{"formula": "K2ClBr", "sg": "R-3m, rhombohedral", "case": "(10-10) surface, t_film = 3.8 Å", "xc": "LDA", "EA [eV]": 2.32}
{"formula": "I-copper tungsten sulfide", "case": "sheet, 1L nanosheet", "xc": "SCAN", "EA [eV]": 4.12}
{"formula": "Hf3S4Se2", "sg": "Cm, monoclinic", "case": "sheet, 1L nanosheet", "xc": "PBE+D3(BJ)", "EA [eV]": 5.04}
{"formula": "SnSiO4", "sg": "P-421m", "case": "(100) surface, 4.5 Å film", "xc": "PBE0@PBE", "EA [eV]": 4.38}
{"formula": "GeBi2Te4", "sg": "R-3m, rhombohedral", "case": "sheet, 1L nanosheet", "xc": "rev-vdW-DF2", "EA [eV]": 4.38}
{"formula": "CdCl2", "sg": "R-3m", "case": "sheet, 4 layers", "xc": "PBE+D3(BJ)", "EA [eV]": 4.36}
{"formula": "KCsF2", "sg": "P4/mmm, tetragonal", "case": "(1 1 0) surface, t_film = 8.8 Å", "xc": "RPBE", "EA [eV]": 0.85}
{"formula": "Sc2Se2Te", "sg": "R-3m", "case": "sheet, 3 layers", "xc": "r2SCAN", "EA [eV]": 4.66}
{"formula": "GaSe", "sg": "P-6m2", "case": "sheet, 3 layers", "xc": "r2SCAN+D3(BJ)", "EA [eV]": 3.83, "experiment": "GaSe (phase not stated): electron affinity = 3.35 eV"}
{"formula": "HfGeO4 (hafnium germanate)", "sg": "Cmmm, orthorhombic", "case": "(1 0 0) surface, t_film = 9.7 Å", "xc": "PBEsol", "EA [eV]": 6.93}
{"formula": "YCl3", "sg": "C2/m", "case": "sheet, 1 layer", "xc": "PBE+D3(BJ)", "EA [eV]": 3.36}
{"formula": "Ga3PAsSb", "sg": "Imm2", "case": "(100) surface, 8.2 Å film", "xc": "PBEsol", "EA [eV]": 3.95}
{"formula": "MgHg2Te3", "sg": "I-4m2", "case": "(100) surface, 9.2 Å film", "xc": "PBEsol", "EA [eV]": 4.14}
{"formula": "HgTe (mercury telluride)", "case": "(110) film, thickness of about 12 Å, with substitution of the outermost Te by S", "xc": "LDA", "EA [eV]": 5.36}
{"formula": "Sc5InN6", "sg": "C2/m", "case": "(100) surface, 9.6 Å film", "xc": "PBE", "EA [eV]": 2.92}
{"formula": "SnO2 (tin dioxide)", "case": "sheet", "xc": "r2SCAN", "EA [eV]": 5.35}
{"formula": "Sn3S5Se", "sg": "Cm, monoclinic", "case": "sheet, layer count 2", "xc": "PBEsol+D3(BJ)", "remark": "doubtful", "EA [eV]": 5.08}
{"formula": "BiSbSeTe2", "sg": "R3m, rhombohedral", "case": "sheet, 1L nanosheet", "xc": "PBE+D3(BJ)", "remark": "doubtful", "EA [eV]": 4.15}
{"formula": "ZrGeTe4", "sg": "Cmc21", "case": "(110) surface, 7.7 Å film", "xc": "PBE", "EA [eV]": 4.29}
{"formula": "ZrSn2Se6", "sg": "C2/m", "case": "sheet, 2 layers", "xc": "rev-vdW-DF2", "EA [eV]": 5.84}
{"formula": "ZrGeO4", "sg": "I41/a", "case": "(001) surface, 7.9 Å film", "xc": "HSE06@PBE", "EA [eV]": 2.97}
{"formula": "Al3InAs4", "sg": "Cm, monoclinic", "case": "(0 1 0) surface, t_film = 8.2 Å", "xc": "PBEsol", "EA [eV]": 3.86}
{"formula": "C (carbon)", "sg": "R-3, rhombohedral", "case": "(10-11) surface, d_slab = 13.4 Å, hydrogen termination", "xc": "vdW-DF-cx", "EA [eV]": 1.54}
{"formula": "brannerite-type CdV2O6", "sg": "C2/m", "case": "(010) surface, 7.1 Å film", "xc": "PBE", "EA [eV]": 4.71}